First-principles data

Compound  Space group  Case  Method  Remark  Result
amorphous HfO2 between Pt(111) electrodes  -  model's 45 Pt atoms bonded to twelve Pt in the electrode in a stack  PBEsol on r2SCAN geometries  atoms' shifts narrowly missed their lab check; one small model of the interface; the stack has a lower, rebuilt form  mean initial-state Pt 4f binding-energy shift (relative to the mean line inside the electrode) -0.04 eV; lowest initial-state Pt 4f binding-energy shift (relative to the mean line inside the electrode) -0.18 eV; highest initial-state Pt 4f binding-energy shift (relative to the mean line inside the electrode) 0.06 eV
amorphous InGaZnO4 (cooled at 3 K/ps)  -  In atom (bonded to 5 O; 3.21 Å from the defect) at interstitial H (charge +1; as a hydroxyl; nearest metals Zn at 2.6 Å, Ga at 2.6 Å, Zn at 2.7 Å, In at 2.8 Å and In at 3.2 Å)  LAK on r2SCAN geometries  such values missed their lab check, which had only other elements; a learned potential made the glass; includes a lasting rearrangement of the glass  quadrupole coupling C_Q of ¹¹⁵In 186 MHz
pair of neutral Y and Ag atoms in vacuum  -  lowest electronic state found, classical scattering by the repulsive part of the potential, by centre-of-mass energy  scalar-relativistic PBE0  not checked against measurements  momentum-transfer cross section (at 100 eV) 4.79 Å²; momentum-transfer cross section (at 300 eV) 3.08 Å²; momentum-transfer cross section (at 1000 eV) 1.78 Å²; momentum-transfer cross section (at 3000 eV) 0.941 Å²
AlN(0001), with NH2 on three in four of the top Al atoms and NH3 on the rest  -  reaction N-H* + HfCp(OMe)3 → N-Hf(C5H5)(OMe)2* + MeOH (HfCp(OMe)3 = (cyclopentadienyl)trimethoxohafnium), 1.00 nm² cell, gas at 10 Pa  transition-state theory on r2SCAN+rVV10  this method missed its lab check on sticking probabilities; a lower path may exist; the polar slab has an unscreened field  Arrhenius activation energy of the reaction from the adsorbed state (250 °C) 1.19 eV; log10 of the prefactor of the reaction from the adsorbed state in s⁻¹ (250 °C) 11.2; log10 of the rate constant of the reaction from the adsorbed state in s⁻¹ (250 °C) -0.3; log10 of the reverse rate constant in s⁻¹ (250 °C) 6.4; log10 of the reaction probability per collision (250 °C) -14.1
methylated amorphous SiO2 (a model of SiOCH), with 2.8 Si-CH3 and 1.4 OH per nm²  -  reaction [C7H5O2]* + Ru(EtCp)2 → EtCp* + [C7H5O2]Ru(EtCp) (Ru(EtCp)2 = bis(ethylcyclopentadienyl)ruthenium) at a full inhibitor layer of benzoic acid (bound by PhCOOH + OH* → C7H5O2* + H2O; 0.7 per nm²), 1.45 nm² cell  rev-vdW-DF2//r2SCAN+rVV10  not checked against measurements; one patch of a glass that a learned potential made; the slab may have a lower form  reaction energy (from the separated reactants to the separated products) 2.70 eV
WOBr2(a) → WOBr(a) + Br(a) on the W(110) facet  -  -  RPBE//rev-vdW-DF2  an earlier saddle may be higher; the top lies below the separated reactants or products  activation barrier from the adsorbed reactant -0.32 eV
amorphous HfO2 surface bearing 6.7 OH groups per nm²  -  HfCl4 adsorbed on a full inhibitor layer of acetic acid (bound by AcOH + OH* → C2H3O2* + H2O; 6.7 per nm²), 1.19 nm² cell  r2SCAN+rVV10  not checked against measurements; one patch of a glass that a learned potential made  molecular adsorption energy (negative if bound) -1.57 eV
surface reaction cyclo[C(CH2CH2)CHCHCHCH](ads) → cyclo[C(CHCH2)CHCHCHCH](ads) + H(ads) on Ru(10-11)  -  -  r2SCAN+rVV10//rev-vdW-DF2  not checked against measurements  reaction energy (each species adsorbed separately) -0.83 eV
SiH2(NEt2)2 adsorbed on hydroxylated bixbyite Y2O3(111), with 3.1 bridging OH per nm²  -  coverage 0.52 per nm², intact  r2SCAN+rVV10  not checked against measurements  adsorption energy (negative if bound) -2.08 eV
the aqueous cleavage of the Si-P bond of SiH2(OH)-PH2 (a cluster model of phosphorus-doped silicon) by HF  -  3 further explicit waters, etchant at 1 mol/L, associative path  ωB97M-V/SMD//B3LYP-D4  this method missed its lab check  electronic energy of the reactant complex relative to the separated reactants -24.4 kJ/mol; electronic energy of the first transition state relative to the separated reactants (Si-F forms and 2 H transfers) -0.3 kJ/mol; electronic energy of the intermediate relative to the separated reactants (adduct) -9.8 kJ/mol; electronic energy of the second transition state relative to the separated reactants (Si-P breaks and H transfer) 9.5 kJ/mol; electronic energy of the product complex relative to the separated reactants -111.0 kJ/mol
FSG dielectric (SiOF) with [F] = 7 at.% (Si36F8O68)  -  reaction Si-F + NH3 → Si-NH2 + HF of one molecule with one Si-F bond, at one 1.58 Å bond picked for a low product, with the attacked Si bonded to 1 F and 3 O, and the leaving F to 1 Si  r2SCAN on r2SCAN+rVV10 geometries  the same calculation in r2SCAN+rVV10 missed its lab check on reaction energies; the glass is a bond-switching model  reaction energy (from the free gas and the empty glass, with the by-product removed to the gas, negative if favourable) 0.81 eV
cleavage of fluorine from surface-bound SiHF3, with SiHF2 and F both staying adsorbed, on Mo3Si(110) terminated by silicon  -  -  RPBE//rev-vdW-DF2  -  activation barrier from the adsorbed reactant 0.69 eV; energy of the transition state relative to the gas-phase reactant 0.56 eV
Co(CO)(NO)(a) → Co(NO)(a) + CO(a), CoAl(110), Al/Co termination  -  -  r2SCAN+rVV10//rev-vdW-DF2  the same calculation in rev-vdW-DF2 missed its lab check; the energy of spin polarization is rev-vdW-DF2's; the slab's lower magnetic state isn't used  activation barrier from the adsorbed reactant 0.48 eV
LaPt2Si2  P4/nmm  r2SCAN structure  DFT-HSE06  -  mean Fermi velocity 6.72 ×10⁵ m/s
tantalum trialuminide (TaAl3)  I4/mmm  cleavage on the (110) plane, D022 structure, cut between atomic planes 1.36 Å apart, with Al outermost on one side and Ta and Al on the other  DFT-r2SCAN  -  rigid separation energy (at a rigid opening of 1.4 Å) 3.427 J/m²; rigid separation energy (at a rigid opening of 1.9 Å) 3.989 J/m²; rigid separation energy (at a rigid opening of 2.6 Å) 4.319 J/m²; rigid separation energy (at a rigid opening of 3.6 Å) 4.489 J/m²; rigid separation energy (rigidly separated, far apart) 4.563 J/m²
amorphous Al2SiO5  -  reaction Si-O + H2O → Si-OH + H-O of one molecule with one Si-O bond, at one 1.57 Å bond picked for a low transition state, with the attacked Si bonded to 4 O, and the leaving O to 1 Si and 1 Al at an angle of 147° to the bond  r2SCAN+rVV10  barely checked against measurements; a learned potential made the glass; other bonds change too; probably about 0.2 eV too low, to judge by coupled cluster on molecules; the search is unsure in glasses with a metal; the attacked bond doesn't fully break  transition-state energy (relative to the free gas and the empty glass) -0.37 eV